Task: estimate the r²SCAN+rVV10 result for the cesium telluride Cs2Te (space group Fm-3m, cubic).
Answer: volume 58.0 Å³ per atom

Q: What does r²SCAN give for the scandium zirconium antimonide ScZrSb (space group I4/mmm, tetragonal)?
A: The ΔH_f is -0.83 eV per atom.

Task: estimate the RPBE result for the (10-10) surface of Ce2Ni12P7 (space group P-6).
Answer: ΔE_H (RPBE) -0.58 eV, ΔE_S (RPBE) -2.13 eV and DFT-RPBE ΔΔE_ads(H − S) 1.55 eV

Q: What does r²SCAN give for the (20-23) surface of ZnTi3N2 (space group P63/mmc)?
A: The surface energy is 1.98 J/m^2.

Q: What does r²SCAN+rVV10 give for tetragonal GeO2?
A: The mean specific surface energy of the Wulff polyhedron is 1.69 J/m^2, the area fraction of the dominant facet family in the Wulff shape is 26 %, the flatness of the Wulff construction is 1, the elongation of the equilibrium crystal habit is 1.49, the sphericity of the equilibrium crystal shape is 0.939 and the ΔE_f (5 nm particle) is -1.779 eV per atom.

Task: estimate the r²SCAN result for Sm3NS3 (space group Pnma, orthorhombic).
Answer: ΔH_f -2.26 eV per atom

Task: estimate the r²SCAN+U ΔSCF, scaled to measurement result for the strontium lanthanum gallium oxide SrLaGa3O7 (space group Cmm2, orthorhombic).
Answer: predicted lowest Ce³⁺ 4f → 5d excitation energy 3.52 eV

Task: estimate the G₀W₀@r²SCAN result for post-titanite CaGe2O5 (start: r²SCAN).
Answer: smallest direct quasiparticle gap from G0W0 on top of r2SCAN 5.86 eV and minimum direct gap minus fundamental gap from G0W0 on top of r2SCAN 0.00 eV

Task: estimate the r²SCAN+rVV10 result for In32AsP31 (space group P-43m, cubic).
Answer: volume 25.6 Å³ per atom

Q: What does HSE give for Bi2WO6 (space group C2/m)?
A: The calculated E_g^dir is 3.40 eV and the calculated band gap with SOC is 3.04 eV.

Task: estimate the r²SCAN+rVV10 result for pyrochlore Lu2Sn2O7.
Answer: E_surf of the energetically most favourable (001) termination 1.965 J/m^2

Q: What does r²SCAN give for beta-Sr2SiO4?
A: The volumetric mass density is 4.54 g cm⁻³, the signed distance to the hull of all other phases (positive above) is -59 meV/atom and the cohesion energy is 6.10 eV per atom.
Experimentally, Sr2SiO4 (phase not stated) has a density of 4.5 g/cm³.